First-principles data

Q: What does LAK on r²SCAN geometries give for an O atom (bonded to 4 In; 3.08 Å from the defect) at an O vacancy holding one H (charge -1; as H on metal; the missing O was bonded to 2 In and 1 Ga; nearest metals Ga at 1.8 Å, In at 2.0 Å, In at 2.4 Å, In at 3.4 Å and In at 3.5 Å) in amorphous In-Ga oxide (In:Ga = 2:1) (remark: such values missed their lab check; a learned potential made the glass; it may ionize in a larger cell; metals trap two of the electrons, and in HSE06 such forms are almost never as stable as charge +1; includes a lasting rearrangement of the glass)?
A: The ¹⁷O quadrupolar coupling constant C_Q is 1.88 MHz.

Task: estimate the PBE0-D3(BJ)/SMD//B3LYP-D4 with no outer waters result for the aqueous conversion of [La(C3H2O4)2(H2O)7]⁻ (tricapped trigonal prismatic, singlet, ligand bound by 2 carboxyl O) to [La(C3H2O4)2(H2O)4]⁻ (dodecahedral, singlet, ligand bound by 4 carboxyl O) (balanced by liquid water; ligand, in any protonation state: malonate) (remark: not checked against measurements).
Answer: ΔG° at 25 °C -12.3 kJ/mol

Task: estimate the r²SCAN+rVV10 result for an unsaturated bond on a Ga atom bonded to three N atoms, close to the interface of SiO$_2$ on the polar faces of Al$_{0.25}$Ga$_{0.75}$N (0.6 Å into the Al0.25Ga0.75N from interface 1, the metal face, (0001), of Al0.25Ga0.75N against SiO2, total charge 0, reaction: among the atoms of Ga• + H2O, a step that breaks Ga-O and O-H and forms Al-O, Ga-H, Ga-O and Ga-O) (remark: one path at one site in one model; a more direct path may be much lower; may include a change elsewhere in the stack; the products have a lower arrangement; not checked against measurements).
Answer: E$_{TS}$ − E$_{FS}$ 0.04 eV

Task: estimate the r²SCAN-D4/SMD//B3LYP-D4 result for the aqueous cleavage of the Si-Si bond of Si(OH)2-Si on an edge of a ten-atom cage cut from silicon and capped with H, as on a (100) face (a cluster model of silicon) by acid hydrolysis with H3O⁺ (adduct-free direct pathway, 1 M etchant, 3 added explicit waters) (remark: this method missed its lab check; the change with temperature is unreliable; probably too high, as the hydronium must stay beside the bond).
Answer: log10 of the Eyring rate constant per bond (s⁻¹) at 80 °C and 1 M etchant -6.2 and log10 of the Eyring rate constant per bond (s⁻¹) at 160 °C and 1 M etchant -4.8

Q: What does HSE06 (partly with r²SCAN force constants) + T-matrix and Boltzmann transport give for P$_{\mathrm{N}}$ in beta-silicon nitride (N(6h) site, charge -2, P displaced off the lattice site, without free-carrier scattering, 1e20 cm⁻³ defects) (remark: the same calculation in r2SCAN missed its lab check on dopants that give free carriers; this method makes the pure crystal's conductivity far too high)?
A: The mode-averaged phonon scattering rate at 2 THz due solely to defect-induced mass disorder is 0.051 ns⁻¹, the mode-averaged phonon scattering rate at 3 THz due solely to defect-induced mass disorder is 0.46 ns⁻¹, the mode-averaged phonon scattering rate at 4 THz due solely to defect-induced mass disorder is 1.2 ns⁻¹, the mode-averaged phonon scattering rate at 6 THz due solely to defect-induced mass disorder is 25 ns⁻¹, the mode-averaged phonon scattering rate at 8 THz due solely to defect-induced mass disorder is 36 ns⁻¹ and the mode-averaged phonon scattering rate at 12 THz due solely to defect-induced mass disorder is 29 ns⁻¹.

Task: estimate the DFT-HSE06 result for the Fe$_{\mathrm{Ga}}$–Li$_{\mathrm{Ga}}$ complex in beta-gallium oxide (charge -1, spin 2, on the Ga site with 4 O at a mean 1.84 Å and the Ga site with 6 O at a mean 2.00 Å, about C1 symmetry, nucleus: O with 1 Fe at 1.70 Å, 1 Ga at 2.03 Å and 1 Li at 2.09 Å, 1.7 Å from the atom with the most spin).
Answer: ¹⁷O HFC principal value A$_{ii}$ (lowest in magnitude) -16.0 MHz, oxygen-17 hyperfine interaction tensor eigenvalue with the middle absolute value 16.2 MHz, largest-magnitude principal value of the ¹⁷O hyperfine tensor -26.4 MHz and core-polarization contribution to the ¹⁷O isotropic hyperfine coupling constant 3.14 MHz

Q: What does DD-r²SCAN give for the Al$_{\mathrm{Si}}$–K$_{\mathrm{i}}$ complex in quartz (silica) in P3$_2$21 (ground-state configuration in each charge state) (remark: depends on the cell's size; not checked against measurements)?
A: The lowest principal elastic dipole moment at charge 0 (positive sign: defect expands the lattice) is 6.8 eV, the median of the three elastic dipole tensor eigenvalues for the defect with charge 0 (positive when the crystal tends to expand) is 8.4 eV and the largest eigenvalue of the defect force-dipole tensor at charge 0 (positive when the defect expands the lattice) is 14.8 eV.

Task: estimate the RPBE//rev-vdW-DF2 result for the reaction MoHCp(CO)3* → MoH(cyclo[CCHCHCHCH])(CO)3* + H* on Mo(110) precovered with 11.4 O per nm² (1.75 nm² surface supercell) (remark: a bond is so stretched that an adsorbate may be little more than its pieces; it may split as it lands; the layer has a lower arrangement that the search missed; the barrier may be far too high, as the path may not begin at the reactant's lowest pose).
Answer: forward barrier E$_a$,fwd, referenced to the adsorbed reactant 2.57 eV

Task: estimate the ωB97X-D3(BJ) result for the transition state of the gas-phase ligand metathesis of Pt(CH$_2$CHCH$_2$)$_2$ with Si$_2$H$_6$ yielding PtH(CH$_2$CHCH$_2$) and CH$_2$CHCH$_2$SiH$_2$SiH$_3$ (spin multiplicity 1, reaction step 1/2).
Answer: r_Pt–C (bond cleaved in the reaction) 2.13 Å, Mayer bond order of the reaction's scissile Pt–C bond 1.81, r_Si–H (bond cleaved in the reaction) 1.53 Å, Mayer bond order of the reaction's scissile Si–H bond 0.79, d(Pt–H) for the bond formed by the reaction 1.94 Å and Mayer bond order of the Pt–H bond formed in the reaction 0.16

Task: estimate the transition-state theory with Eckart tunneling on PW6B95-D3(BJ)//ωB97X-D3(BJ) result for the gas-phase protolysis TiCpCl3 + HI → TiCpCl2I + HCl (remark: the same calculation in ωB97M-V missed its lab check on rates).
Answer: log10 rate constant (cm3 molecule-1 s-1, 100 °C, high-P limit) -22.7, log10 rate constant (cm3 molecule-1 s-1, 200 °C, high-P limit) -20.9, log10 rate constant (cm3 molecule-1 s-1, 300 °C, high-P limit) -19.7 and log10 rate constant (cm3 molecule-1 s-1, 400 °C, high-P limit) -18.9

Task: estimate the DFT-r2SCAN result for an In atom (bonded to 5 O; 3.18 Å from the defect) at an O vacancy holding two H (charge 0; as two H on metals; the missing O was bonded to 2 In and 2 Zn; nearest metals Zn at 1.9 Å, In at 2.4 Å, Zn at 2.6 Å, In at 2.8 Å and Zn at 3.0 Å) in non-crystalline In-Zn oxide of metal composition In:Zn = 1:2 (remark: such values missed their lab check, which had only other elements; a learned potential made the glass).
Answer: quadrupole coupling constant C_Q of ¹¹⁵In 276 MHz and quadrupole asymmetry parameter η 0.89

Q: What does DFT-HSE06 give for the Ga$_{\mathrm{Hf}}$–N$_{\mathrm{O}}$ complex in HfZrO$_4$ (HZO) in Pc (polar orthorhombic phase, Hf and Zr in alternate (001) planes, charge +1, spin 1/2, on the O site with 2 Hf and 1 Zr at a mean 2.11 Å, about C1 symmetry, nucleus: Ga with 4 O at 1.86 to 2.15 Å and 1 N at 1.92 Å, part of the defect, 1.92 Å from the atom with the most spin) (remark: the isotropic part lacks core polarization)?
A: The principal value of A(⁶⁹Ga) closest to zero is -154 MHz, the middle principal value of A(⁶⁹Ga) by magnitude is -161 MHz and the principal value of A(⁶⁹Ga) with the greatest magnitude is -166 MHz.

Q: What does PBEsol + dilute-defect thermodynamics give for Mo_Al antisite paired with an Al interstitial in Al$_8$Mo$_3$ in C2/m (lowest-energy structure identified, lattice parameter β = 101°) (remark: not checked against measurements)?
A: The Arrhenius formation energy at 300 °C at exact stoichiometry is 5.31 eV, the Arrhenius formation energy at 300 °C in Al-rich material (0.2 at.% excess Al) is 6.65 eV and the Arrhenius formation energy at 300 °C in Mo-rich material (0.2 at.% excess Mo) is 4.07 eV.

Q: What does r²SCAN ΔSCF give for an O atom (bonded to 2 Hf at 2.00 to 2.07 Å and 1 Mo at 2.20 Å; 2.8 Å from the defect's centre; 2.0 Å into the monoclinic HfO2(010) from the electrode's outer plane) at Si on Mo's site (0.4 Å into the electrode from the electrode's outer plane) in a stack of Mo(110)/m-HfO$_2$(010)/Mo(110) stack with 5.6 extra O atoms per nm² (remark: atoms' shifts narrowly missed their lab check; one small model of the interface; includes a wider rearrangement of the stack; the shift's zero is unsure by a few tenths of an eV)?
A: The O 1s XPS chemical shift relative to the average binding energy 3–5.5 Å from the metal electrode in defect-free monoclinic HfO$_2$(010) is -0.97 eV.

Task: estimate the LAK on r²SCAN geometries result for an O atom (bonded to 1 In and 2 Ga; 3.00 Å from the defect) at an O vacancy holding one H (charge -1; as H on metal; the missing O was bonded to 2 In and 1 Ga; nearest metals Ga at 2.0 Å, In at 2.4 Å, In at 2.4 Å, Zn at 3.1 Å and Ga at 3.1 Å) in a-InGaZnO (In:Ga:Zn = 2:1:3) (remark: such values missed their lab check; a learned potential made the glass; it may ionize in a larger cell; metals trap two of the electrons, and in HSE06 such forms are almost never as stable as charge +1; includes a lasting rearrangement of the glass).
Answer: ¹⁷O quadrupolar coupling constant C_Q 3.06 MHz

Q: What does harmonic transition-state theory on RPBE//rev-vdW-DF2 give for CH$_3$CH$_2$I* → CH$_3$CHI* + H* on Ru(0001) already carrying 9.8 × 10¹⁴ CO/cm² (1.02 nm² surface supercell) (remark: an adsorbed state may be short-lived; further bonds break past the saddle)?
A: The 300 °C reverse rate constant per site at unit coverages, log10(k/s⁻¹) is 10.5.

Task: estimate the DFT-r2SCAN result for an In atom (bonded to 6 O; 2.90 Å from the defect) at interstitial H (charge +1; as a hydroxyl; nearest metals In at 2.7 Å, Zn at 2.7 Å, In at 2.8 Å, In at 2.9 Å and In at 3.2 Å) in non-crystalline In-Zn oxide of metal composition In:Zn = 5:1 (remark: such values missed their lab check, which had only other elements; a learned potential made the glass; includes a lasting rearrangement of the glass).
Answer: quadrupole coupling constant C_Q of ¹¹⁵In -248 MHz and quadrupole asymmetry parameter η 0.57

Q: What does ωB97X-D3(BJ) give for the gas-phase reaction ZrF$_3$I + HI → ZrF$_2$I$_2$ + HF?
A: The molar reaction entropy Δ$_r$S at T = 298 K and p = 1 bar is -3.8 J/(mol K) and the ΔZPVE from reactants to products is 6.8 kJ/mol.

Q: What does DFT-r2SCAN give for a Zn atom (bonded to 4 O; 3.73 Å from the defect) at an O vacancy (charge +2; the missing O was bonded to 1 In and 2 Ga; nearest metals Ga at 1.8 Å, In at 2.4 Å, Ga at 2.7 Å, Ga at 3.2 Å and In at 3.6 Å) in a-InGaZnO (In:Ga:Zn = 1:1:2) (remark: not checked against measurements; a learned potential made the glass; without the cell's charged background, about 0.2 eV higher per unit of positive charge; with the core hole its sign may differ)?
A: The initial-state Zn 1s core-level binding energy shift relative to the Zn average in the defect-free film is -0.51 eV and the defect-induced initial-state shift in the Zn 1s binding energy of the same atom is -0.23 eV.

Q: What does HISS give for Ga$_{\mathrm{Sn}}$ in tetragonal rutile tin dioxide (total magnetic moment 1 μB for q = 0 and 0 μB for q = -1)?
A: The mass-weighted lattice relaxation ΔQ between the 0 and -1 charge states is 3.41 amu^½ Å and the ΔR$_{max}$ between charge states 0 and -1 is 0.23 Å.

Q: What does ωB97X-D3(BJ) give for the gas-phase silylation TS for SiBr$_4$ + SiHCl$_3$ → SiBr$_3$SiCl$_3$ + HBr (on the singlet potential energy surface)?
A: The d(Si–Br) of the breaking bond is 2.69 Å, the MBO(Si–Br) for the breaking bond is 0.56, the d(H–Si) of the breaking bond is 1.76 Å, the MBO(H–Si) for the breaking bond is 0.32, the Si–Si bond-forming distance is 2.67 Å and the forming Si···Si Mayer bond order is 0.48.

Task: estimate the rev-vdW-DF2//r²SCAN+rVV10 result for the reaction H* + H* → H2(g) (recombinative desorption) at two bonded surface atoms (Sc-H and N-H) on otherwise unpassivated GaN(10-10) surface (surface cell area 1.32 nm²) (remark: r2SCAN+rVV10 missed its lab check on barriers).
Answer: forward activation energy 0.75 eV, ΔE‡_rev (adsorbed products) 0.34 eV and effective energy barrier including the desorption step (largest climb from any state to any later state) 0.75 eV

Q: What does r²SCAN+rVV10 give for the etch step (*Ge)GeH3 + *Ge-H → *Ge + *Ge + GeH4(g) (GeH4 leaving, with a neighbour's H; once the site has reacted with 2 H2) on Ge(100)-(2×1):H with one H per dimer atom (1.28 nm² supercell) (remark: not checked against measurements; may include the relief of strain in an etched pit)?
A: The ΔE$_r$ with products still adsorbed is 1.11 eV.

Q: What does DFT-r2SCAN give for TiAl (titanium aluminide) in P4/mmm (L1_0 structure, uniaxial strain normal to (100), lateral lattice fixed) (remark: run without spin, though a magnetic state lies lower at the highest stress; past the first instability in r2SCAN)?
A: The relative change in volume ΔV/V$_0$ under 21% tensile strain is 21.0 %, the relative change in volume ΔV/V$_0$ under 24% tensile strain is 24.0 %, the relative change in volume ΔV/V$_0$ under 27% tensile strain is 27.0 %, the relative change in volume ΔV/V$_0$ under 30% tensile strain is 30.0 % and the relative change in volume ΔV/V$_0$ under 33% tensile strain is 33.0 %.

Task: estimate the DD-PBE0 on HSE06 geometries result for Ni$_{\mathrm{Zr}}$ in baddeleyite (zirconia) (charge -2, spin 1, about C1 symmetry, nucleus: O with 2 Zr at 2.00 to 2.03 Å and 1 Ni at 2.04 Å, 2.04 Å from the atom with the most spin).
Answer: ¹⁷O hyperfine coupling (A$_{xx}$ + A$_{yy}$ + A$_{zz}$)/3 -19.9 MHz, anisotropic part b of the ¹⁷O hyperfine interaction (A∥ = a$_{iso}$ + 2b) -5.78 MHz, ¹⁷O nuclear quadrupole coupling e²Qq/h -0.93 MHz and integrated spin magnetization in the atom's Voronoi volume 0.058 electrons

Task: estimate the RPBE on r²SCAN geometries result for Sb$_{\mathrm{Nb}}$ in NbN (niobium nitride) in P-6m2 (remark: not checked against measurements).
Answer: solution energy of Sb relative to bulk Sb and bulk Nb 5.29 eV

Task: estimate the r²SCAN ΔSCF on r²SCAN+rVV10 geometries result for a C atom (in C5H8InO3; bonded to H and 2 C) of the adsorbed product of the step O-In(acac)2* + H2O → O-In(OH)(acac)* + Hacac (earlier: In(acac)3 binds at O-H and loses acac as Hacac) on InGaZnO$_4$ (amorphous, 6.9 surface OH per nm²) (areal coverage of 0.86 per square nanometer) (remark: not checked against measurements; one small patch, and a learned potential made the glass; the surface is metastable, as it has a lower form; the product may have lower forms).
Answer: initial-state part of the C 1s shift (relative to C bonded to H and 2 C in gaseous In(acac)3) 0.15 eV and final-state (screening) part of the C 1s shift (relative to C bonded to H and 2 C in gaseous In(acac)3) -0.73 eV

Q: What does DFT-r2SCAN give for Br bound to the Ti vacancy in Ti$_5$Si$_3$ (pentatitanium trisilicide) in P6$_3$/mcm (minimum-energy V_Ti site, local environment of Br: 5 Ti, 3 Si) (remark: not checked against measurements; includes the vacancy's move to another kind of site)?
A: The binding energy of interstitial bromine to the vacancy excluding ZPE (positive for attraction) is 0.37 eV and the E$_b$ of interstitial Br to the vacancy (with ZPE, E$_b$ > 0 for attraction) is 0.38 eV.

Q: What does ωB97M-V/SMD//B3LYP-D4 give for the third transition state in the aqueous cleavage of the Si-P bond of SiF3-PH2 (a cluster model of phosphorus-doped silicon) by water (3 further explicit waters, in pure water, associative path; at this point: 2 H transfers)?
A: The Si-P Wiberg bond order (bond to the leaving group) is 0.76, the IAO charge on the central Si atom is 1.81 e and the IAO charge on the leaving P is 0.04 e.

Q: What does RPBE on rescaled r²SCAN geometries give for O$_{\mathrm{i}}$ in NbC (niobium carbide) in Fm-3m (alternative low-energy site, O kicks out a host C atom and occupies its site, coordinated by 6 Nb and 1 C, 0.36 Å from the nearest ideal C position, with host C displaced off-lattice) (remark: not checked against measurements)?
A: The ZPE-uncorrected site energy measured from the r2SCAN-preferred oxygen site (coordination of 6 Nb and 1 C, host carbon displaced off the lattice sites) is 0.16 eV.

Q: What does DD-RSH-CAM give for Pt$_{\mathrm{i}}$ in Pb$_2$ZrTiO$_6$ (PZT 50/50) in R3m (remark: a lower state may be missing; a charge may not be stable; this method missed its lab check on levels)?
A: The ZPL position for electron capture by a center of charge +3 is 2.94 eV, the lattice relaxation energy for electron capture by the +3 charge state is 0.63 eV, the average phonon energy for electron capture in charge state +3 is 48 meV, the classical activation energy for non-radiative electron capture by a centre of charge +3 is 2.12 eV, the PL peak position for radiative electron capture by the +3 charge state is 2.31 eV and the emission linewidth at 300 K for electron capture by the +3 charge state is 0.48 eV.

Task: estimate the DD-r²SCAN result for Co$_{\mathrm{Ge}}$ in rutile germanium dioxide in P4$_2$/mnm (net spin moment: 0 μB for charge -1, 1 μB for charge -2, metastable defect configuration for charge -2) (remark: a lower electronic state was found; such values missed their lab check).
Answer: free-to-bound emission linewidth at 0 K (hole capture in charge state -2) 0.69 eV